When CuTe$_{8}$V$_{4}$ (F$\bar{4}$3m) is calculated with r²SCAN, the bulk modulus is 51 GPa.

When CGaNb$_{2}$ MAX phase (uniaxial ε_[11$\bar{2}$0] = +2.4%, ε$_{⊥}$ = 0) is calculated with MGGAC, the electronic DOS in a window of about ±0.2 eV centered on the Fermi energy is 0.429 states/eV per atom.

When F$_{6}$FePd (R$\bar{3}$) is calculated with LDA, the electronic DOS in a window of about ±0.2 eV centered on the Fermi energy is 0.311 states/eV per atom, the degree of spin polarisation around E$_{F}$ is -99.24 % and the maximum local spin moment is 3.678 μB.

When Mn$_{2}$Ni$_{2}$Pt$_{3}$ (Cm) is calculated with PBEsol+DMFT, the maximum dynamically screened moment of a d shell in the paramagnetic state is 3.866 μB and the max. instantaneous d moment is 3.974 μB.

When Ge$_{2}$NpRh$_{2}$ (I4/mmm) is calculated with r²SCAN, the magnetic moment per atom is 0.88 Bohr magnetons per atom.

We ran r²SCAN on Ir2Rh4Al3Cd3 (Pmmm) and found that its computed band-gap energy is 0.00 eV.

We ran PET-MAD-S 1.6 (machine-learned potential) on Sr2PdLiAs2 (P-6m2) (-0.5% uniaxial strain along [010]) and found that its average volume per atom is 23.6 Å^3/atom.

When As$_{2}$In$_{3}$Sb (P$\bar{3}$m1) (uniaxial strain ∥ [0001]: -2.4%) is calculated with MS-B86bl, the electronic DOS in a window of about ±0.2 eV centered on the Fermi energy is 0.470 states/eV per atom.

When CaCrO$_{2}$ (P4/mmm) is calculated with MACE-MPA-0 (machine-learned potential) (remark: not the ground state), the average volume per atom is 13.2 Å^3/atom.

We ran vdW-DF-cx on AgF$_{7}$In$_{2}$ (R$\bar{3}$m) (remark: doubtful: the gap is so narrow that the bands may be inverted) and found that its average electron effective mass is 0.42 mₑ.

We ran r²SCAN+rVV10 on AlBN2 (Pmm2) (at 2 GPa) and found that its computed E$_{g}$^dir is 3.460 eV.

We ran MS-B86bl on Cd$_{4}$CeLa$_{3}$Pd$_{8}$ (R$\bar{3}$m) and found that its computed band-gap energy is 0.00 eV.

We ran TASK on Nb$_{2}$O$_{5}$ (Pmma) (+2% isotropic strain within the (001) plane) and found that its hole eff. mass (directional harmonic avg.) is 1.818 mₑ.

We ran HSE12s on Ir$_{2}$MgSn$_{2}$ (Pmmn) and found that its electronic DOS in a window of about ±0.2 eV centered on the Fermi energy is 0.321 states/eV per atom and its energy relative to the P$\bar{3}$m1 phase is -32.55 meV per atom.

When ZnSnO3 (I4/mcm) is calculated with GAM, the min. optical phonon freq. at Γ (imag. as negative) is -295.9 1/cm.

We ran HSE06 on Ni3Cu3Ga2 (Pmmm) (-3% biaxial strain in the (010) plane) and found that its computed band-gap energy is 0.00 eV.

When CoMnZn$_{2}$ (I4/mmm) is calculated with PET-OMat-S (machine-learned potential), the Voigt–Reuss–Hill shear modulus is 46.84 GPa, the aggregate Young's modulus Y (VRH) is 124.3 GPa, the elastic stiffness constant C$_{11}$ is 149.3 GPa, the elastic stiffness constant C$_{12}$ is 123.7 GPa, the elastic stiffness constant C$_{13}$ is 99.50 GPa and the elastic stiffness constant C$_{33}$ is 141.4 GPa.

We ran PBEsol on Al$_{3}$Cu$_{3}$Ru$_{4}$ (Cm) (+0.8% isotropic strain within the (001) plane) and found that its average volume per atom is 13.1 Å^3/atom.

We ran vdW-DF-cx on Ir$_{3}$NiSi$_{2}$ (Fmmm) (remark: doubtful: it includes the strain energy of another functional's geometry) and found that its energy difference ΔE with respect to the P$\bar{4}$m2 ordered configuration is 12.82 meV per atom.

We ran GW (G0W0@HSE06) on 8H-CSi and found that its computed band-gap energy is 2.80 eV. Experimentally, it has a band gap of 2.86 eV (8H, indirect, exciton gap).

When Fe$_{3}$Hf$_{4}$Ir (P4/mmm) is calculated with r²SCAN (remark: doubtful), the degree of spin polarisation around E$_{F}$ is 44.85 %.

When Mn$_{3}$ScTi$_{2}$ (P4/mmm) is calculated with SevenNet-l3i5 (machine-learned potential), the bulk modulus is 125 GPa.

We ran r²SCAN on D022 NbPd$_{3}$ (I4/mmm) and found that its ΔE$_{f}$ is -0.45 eV atom⁻¹.

When Ag$_{2}$Ga$_{2}$S$_{5}$Zn (Cm) (-1% isotropic strain within the (001) plane) is calculated with r²SCAN, the hole eff. mass (directional harmonic avg.) is 0.812 mₑ, the ΔE vs. the undeformed cell is 1.199 meV per atom and the mean biaxial stress (tension positive) is -0.889 GPa.